Computed values

formula	case	theory	remark	result
Si–O bond scission in Si(OSiH₃)₂(CH₃)–OSiH₃ (low-k SiCOH cluster model) by HF together with H₃O⁺ in water	3 further explicit waters, etchant at 1 mol/L, its parts already together, an alternative to the lowest path found, associative path	ωB97M-V/SMD//B3LYP-D4	this method missed its lab check	ΔG‡ at 25 °C (maximum rise in G from the reactants or any prior minimum) 85.3 kJ/mol
amorphous Al₂O₃ with a surface OH density of 7.2 nm⁻²	surface O atom (bonded to 2 Al; accepting an H bond from N; 1.9 Å below the adsorbate-free surface's top heavy atom) beside reacted Ta(NMe2)5 (turned into C10H31N5Ta (with H from the slab, on O)), coverage 0.45 per nm²	r2SCAN on r2SCAN+rVV10 geometries	one small patch, and a learned potential made the glass; the surface is metastable, as it has a lower form; other products may be lower	Bader atomic charge q(O) in the electronic ground state -1.60 e; Bader atomic charge q(O) in the core-hole final state, hole charge counted -0.90 e
TiN(100) slab, initially bare, with H surface coverage of 16.8 atoms per square nanometre	0.71 nm² cell	RPBE//r2SCAN+rVV10	a rebuilt layer, which a real surface needn't reach	WF 3.37 eV; Φ(modified) − Φ(unmodified) 0.73 eV
baddeleyite-type hafnium dioxide	tantalum in an interstitial position, charge -2, spin 1/2, about C1 symmetry, nucleus: Hf with 7 O at 2.03 to 2.24 Å, 5.23 Å from the atom with the most spin	r2SCAN on HSE06 geometries	this charge is never the stable one	integrated spin magnetization in the atom's Voronoi volume 0.015 electrons
zero-bias junction of w-Al₀.₆₇Sc₀.₃₃N(0001) with Hf-terminated HfN(111) on both sides	8 cation planes thick, ordered alloy with zigzag chains of the rarer cation, rock-salt HfN strained to fit the film, abrupt single-domain model, planes counted from the interface that the polarization points away from	r2SCAN+rVV10	not checked against measurements	polar cation–anion off-centring along the film normal in cation layer 7 0.48 Å; polar cation–anion off-centring along the film normal in cation layer 8 0.45 Å
AlH2(iPr-amd) adsorbed on Al/Ni-terminated NiAl(110)	iPr-amd: N,N'-diisopropylacetamidinate	optB88-vdW//rev-vdW-DF2	the same calculation in rev-vdW-DF2 missed its lab check on binding energies	harmonic Gibbs free energy of adsorption at 10 Pa and 200 °C -0.81 eV; harmonic Gibbs free energy of adsorption at 10 Pa and 300 °C -0.53 eV; harmonic Gibbs free energy of adsorption at 10 Pa and 400 °C -0.24 eV
OH-terminated amorphous SiO₂ (4.1 OH nm⁻²)	reaction [C6H4N3]* + HfCp(NMe2)3 → NMe2* + [C6H4N3]Hf(C5H5)(NMe2)2 (HfCp(NMe2)3 = (cyclopentadienyl)tris(dimethylamido)hafnium) at a full inhibitor layer of benzotriazole (bound by benzotriazole + OH* → C6H4N3* + H2O; 2.1 per nm²), 1.45 nm² cell, gas at 10 Pa	transition-state theory on rev-vdW-DF2//r2SCAN+rVV10	not checked against measurements; an unconfirmed saddle; one patch of a glass that a learned potential made; the slab has a lower form; with estimated vibrations	decadic logarithm of the rate coefficient in s⁻¹ for reaction out of the adsorbed state at 250 °C -2.5
gaseous HfBr2	name: hafnium dibromide	PBE0-D3(BJ)//ωB97X-D3(BJ)	-	Eel(S = 1) − Eel(S = 0) 0.26 eV